We ran HSE06+D3(BJ) on SiO2 [P-3m1] and found that its strong optical absorption onset E_onset at 10 μm⁻¹ is 9.812 eV, its reflectance at 589 nm is 6.068 %, its n(589 nm) is 1.654, its extinction coefficient at 589 nm is 0.000, its n(193 nm) is 1.750 and its extinction coefficient at 193 nm is 0.000. In experiments on SiO2 (quartz, P3121), the refractive index is 1.5442 (at 589 nm, 293 K).
When Ba2SnO2Te2 [P21/m] is calculated with DFT (r2SCAN), the strong optical absorption onset E_onset at 10 μm⁻¹ is 2.754 eV, the reflectance at 589 nm is 18.91 %, the n(589 nm) is 2.536, the extinction coefficient at 589 nm is 0.075, the n(193 nm) is 1.581 and the extinction coefficient at 193 nm is 1.514.
We ran r²SCAN+D3(BJ) on As2S3 [P21/m] (remark: doubtful) and found that its strong optical absorption onset E_onset at 10 μm⁻¹ is 1.309 eV, its n(589 nm) is 4.115 and its extinction coefficient at 589 nm is 2.489. As measured, As2S3 (amorphous) has a refractive index of 2.4 (fiber glass).
We ran SCAN0 on Hg2GeSe4 [I-42m] and found that its strong optical absorption onset E_onset at 10 μm⁻¹ is 2.953 eV, its reflectance at 589 nm is 25.19 %, its n(589 nm) is 3.005, its extinction coefficient at 589 nm is 0.164, its n(193 nm) is 2.330 and its extinction coefficient at 193 nm is 1.411.
When Ba3GeS4 [P4/mmm] is calculated with DFT (r2SCAN), the strong optical absorption onset E_onset at 10 μm⁻¹ is 1.840 eV, the reflectance at 589 nm is 31.09 %, the n(589 nm) is 3.377, the extinction coefficient at 589 nm is 0.665, the n(193 nm) is 2.065 and the extinction coefficient at 193 nm is 1.152.
When C3H3BrO2 [Cmc21] (at 2 GPa) is calculated with DD-r²SCANH, the strong optical absorption onset E_onset at 10 μm⁻¹ is 5.391 eV, the reflectance at 589 nm is 8.401 %, the n(589 nm) is 1.816, the extinction coefficient at 589 nm is 0.000, the n(193 nm) is 1.295 and the extinction coefficient at 193 nm is 0.734.
When ordered Hf0.5Ti0.5GeO4 [I-4] is calculated with hybrid DFT (HSE06), the strong optical absorption onset E_onset at 10 μm⁻¹ is 4.400 eV, the reflectance at 589 nm is 13.67 %, the n(589 nm) is 2.173, the extinction coefficient at 589 nm is 0.000, the n(193 nm) is 2.589 and the extinction coefficient at 193 nm is 0.822.
We ran DFT (r2SCAN) on Ag5F4Br [I4/m] and found that its strong optical absorption onset E_onset at 10 μm⁻¹ is 2.611 eV, its reflectance at 589 nm is 17.09 %, its n(589 nm) is 2.401, its extinction coefficient at 589 nm is 0.132, its n(193 nm) is 1.666 and its extinction coefficient at 193 nm is 0.805.